According to LAK + Landauer transport, interstitial O at the Σ3 (111)[1-10] symmetric tilt grain boundary in CsCl-type NiAl (1.76 solute atoms per nm²) (remark: the same calculation in r2SCAN missed its lab check on pure metals' clean boundaries; may not be converged) has an added area-specific resistance vs. the undoped boundary of 0.12 fΩ m², an AR of 0.838 fΩ m², a mean electron reflectance of 47.5 % and a ballistic Landauer conductance per unit area of 0.5665 ×10¹⁵ S/m².

According to DFT (r2SCAN), a Zn atom (bonded to 3 O at 1.85 to 1.93 Å) in a-In–Ga–Zn–O with cation ratio In:Ga:Zn = 1:3:6 (defect-free, quenched sample 2) (remark: such values missed their lab check; a learned potential made the glass) has a ⁶⁷Zn quadrupole coupling C_Q (eQV_zz/h) of 55.3 MHz and a quadrupolar asymmetry parameter ηQ of 0.38.

At the r²SCAN+rVV10 level, Al0.67Sc0.33N in the flat-layer P6_3/mmc-type hexagonal structure (planarity imposed), 16.7% of cation sites occupied by Lu (stress-free, one quasi-random Al24Sc16Lu8N48 cell) (remark: the same calculation in HSE06 missed its lab check) shows a calculated E_gap (counting any defect levels) of 1.4 eV.

At the BEEF-vdW on rescaled rev-vdW-DF2 geometries level, one carbon atom incorporated at the ruthenium lattice site 2.2 Å below the ruthenium/silicon-terminated (110) surface of RuSi with the CsCl-type structure (C relaxes off the site) (remark: the same calculation in rev-vdW-DF2 missed its lab check on pure metals; metastable, as the impurity lies lower away from the site) shows a ΔE for host + CH4(g) → host with C in place of one Ru + 2 H2(g) + Ru(s) of 5.08 eV and an E_segr from a like site at 4.2 Å depth to this site (negative if exothermic) of -0.20 eV.

According to DFT (r2SCAN), an In atom (bonded to 5 O; 2.59 Å from the defect) at interstitial H (charge +1; as a hydroxyl; nearest metals Ga at 2.5 Å, In at 2.6 Å, In at 2.6 Å, Zn at 2.8 Å and In at 2.9 Å) in a-In–Ga–Zn–O with cation ratio In:Ga:Zn = 2:1:1 (remark: not checked against measurements; a learned potential made the glass; without the cell's charged background, about 0.2 eV higher per unit of positive charge; with the core hole its sign may differ) has an initial-state In 1s binding energy relative to the average for indium in the defect-free film of 0.37 eV and a change in the atom's initial-state In 1s binding energy on introducing the defect of -0.07 eV.

At the transition-state theory on ωB97M-V//r²SCAN+rVV10 level, the reaction F* + SiMe3(NMe2) → NMe2* + SiMe3F (SiMe3(NMe2) = (dimethylamino)trimethylsilane) on amorphous HfO2 with a surface F density of 6.7 nm⁻² (1.19 nm² cell, gas at 10 Pa) (remark: r2SCAN+rVV10 missed its lab check on sticking probabilities; one patch of a glass that a learned potential made; the slab has a lower form) shows a log₁₀ of the net reaction rate per surface site (s⁻¹) at 150 °C, side reactions ignored of -6.9, a log₁₀ of the net reaction rate per surface site (s⁻¹) at 250 °C, side reactions ignored of -3.6, a log₁₀ of the net reaction rate per surface site (s⁻¹) at 350 °C, side reactions ignored of -3.3 and a log₁₀ of the net reaction rate per surface site (s⁻¹) at 450 °C, side reactions ignored of -3.1.

At the ωB97M-V/C-PCM//B3LYP-D4 level, the aqueous cleavage of the Si-Br bond of Si(SiH3)3-Br (a cluster model of silicon after a halogen's etch) by NH3 (3 further explicit waters, etchant at 1 mol/L, associative path) (remark: this method missed its lab check; no saddle was found, so a constrained structure stands in for it) shows a G(TS2) − G(separated reactants) for the Si–Br bond-breaking step at 25 °C of 18.2 kJ/mol.

At the RPBE//rev-vdW-DF2 level, the formation of Rh(CH3CH(CH2)CH3)(PF3)2* and Al(CH3CH(CH2)CH3)2Cl* from Rh(PF3)2* and Al(CH3CH(CH2)CH3)3Cl* on the Al/Rh-terminated RhAl(110) slab shows an E_act vs. separately adsorbed reactants of 1.45 eV.

At the PBE0-D3(BJ) level, gaseous MoOCl4 shows a bond length between the central Mo atom and the ligand Cl atom of 2.278 Å, a bond length between the central Mo atom and the ligand O atom of 1.633 Å, an IAO atomic charge at the Mo center of 1.46 e and an atoms-in-molecules (AIM) charge of the central Mo of 2.42 e.

At the B2GP-PLYP-D3(BJ)//ωB97X-D3(BJ) level, the gas-phase ion-pair formation e⁻ + HfCp(NH2)2 → HfCp(NH2)⁺ + NH2⁻ + e⁻ (remark: not checked against measurements) shows a thermodynamic threshold energy at 0 K of 9.71 eV.

At the r²SCAN+rVV10//rev-vdW-DF2 level, H2 adsorbed on I-precovered Ir(111) with 6.8 I atoms per nm² (1.03 nm² cell) (remark: the same calculation in rev-vdW-DF2 missed its lab check on clean surfaces; an adsorbed state may be short-lived) shows a chemisorption or physisorption energy (negative if bound) of -0.05 eV and an adsorption energy difference from the bare surface (positive if weaker) of 0.01 eV.

At the scalar-relativistic r²SCAN level, an isolated pair of neutral Al and As atoms (lowest electronic state found, spin-unrestricted) shows a difference between the numbers of majority- and minority-spin electrons at 0.2 Å of 2, a difference between the numbers of majority- and minority-spin electrons at 0.25 Å of 2, a difference between the numbers of majority- and minority-spin electrons at 0.3 Å of 2, a difference between the numbers of majority- and minority-spin electrons at 0.35 Å of 2, a difference between the numbers of majority- and minority-spin electrons at 0.4 Å of 0.00 and a difference between the numbers of majority- and minority-spin electrons at 0.45 Å of 0.00.

At the scalar-relativistic CCSD(T) level, an isolated pair of neutral S and Zn atoms (lowest electronic state found, relative to the separate atoms) (remark: not checked against measurements) shows an interaction energy at a separation of 0.5 Å of 932.9 eV, an interaction energy at a separation of 0.6 Å of 521.6 eV, an interaction energy at a separation of 0.7 Å of 288.4 eV, an interaction energy at a separation of 0.8 Å of 166.5 eV, an interaction energy at a separation of 0.9 Å of 101.0 eV and an interaction energy at a separation of 1 Å of 63.64 eV.

At the HSE06-D3(BJ)//r²SCAN+rVV10 level, the reaction OH* + H2 → H* + H2O on wurtzite CoO(0001) with 5.7 bridging OH per nm² (a model of cobalt's native oxide) (1.40 nm² cell) (remark: r2SCAN+rVV10 missed its lab check on barriers) shows an energy barrier with respect to the adsorbed state of 0.38 eV and a TS energy relative to separated reactants of 0.26 eV.

At the DFT (r2SCAN) level, an O atom (neighbours Ga at 1.85 Å (which has 4 O), Ga at 1.85 Å (3 O), Zn at 1.98 Å (4 O); 2.8 Å from the defect) at an O vacancy holding one H (charge 0; as H on metal; the missing O was bonded to 2 Ga and 1 Zn; nearest metals Ga at 1.7 Å, Zn at 2.0 Å, Ga at 2.8 Å, Ga at 3.3 Å and Ga at 3.3 Å) in a-In–Ga–Zn–O with cation ratio In:Ga:Zn = 1:3:2 (remark: a learned potential made the glass; it may ionize in a larger cell; this form is never the stable one in HSE06) shows a s-projected atomic spin population (PAW sphere) of 0.009 electrons and an α minus β p-electron population in the atom's PAW sphere of 0.060 electrons.

According to DFT (r2SCAN), H_i in a-In-Ga-O (In:Ga = 3:1) (mean over sites) (remark: a learned potential made the glass; not checked against measurements; the RPA puts such levels lower in energy; some of its traps are shallow in r2SCAN, and may ionise in a larger cell) has a (+1/-1) thermodynamic transition level below the conduction band edge of -1.15 eV, a CTL (+1/-1) depth from the CBM, including any downhill hop at each charge of -1.14 eV and a +1/-1 charge-state transition level measured downward from the CBM (non-hydride configurations excluded at -1) of -1.39 eV.